Calculations on the (011̄5) face of Ti₃Ni₄Zn [R3̄m, no. 166] with DFT-r2SCAN yield a work function of 3.76 eV.
With DFT-r2SCAN, we obtain for the (2 2 1) face of A15 Ta₃Au a work function of 4.03 eV.
With r2SCAN+rVV10, we obtain for the (112̄0) face of Na₇Cd₂ [P3̄m1, no. 164] a work function of 2.88 eV.
Calculations on the (1 0 2) face of YSbTe [Pnma, no. 62] with r2SCAN+rVV10 yield a work function of 4.85 eV.
Calculations on the (0001) face of ScCu₃Ga₂ [P6₃/mmc, no. 194] with DFT-r2SCAN yield a work function of 4.13 eV.
With DFT-r2SCAN, we obtain for the (211) surface of C15 TaV2 [Fd-3m] a work function of 4.03 eV.
Calculations on the (10-10) surface of V5GaC2 [P63/mmc] with r2SCAN+rVV10 yield a work function of 4.41 eV.
With DFT-r2SCAN, we obtain for the (301) surface of Nb4CrSi3 [I4/mcm] a work function of 4.08 eV.
Calculations on the (3 2 1) face of Hf₂Pd [I4/mcm, no. 140] with DFT-r2SCAN yield a work function of 3.92 eV.
With DFT-r2SCAN, we obtain for the (103) surface of ErIrGe2 [Immm] a work function of 4.07 eV.
With r2SCAN+rVV10, we obtain for the (010) surface of CaIrSn2 [Cmcm] a work function of 3.11 eV.
With DFT-r2SCAN, we obtain for the (411) surface of Pt8Zn [I4/mmm] a work function of 5.42 eV.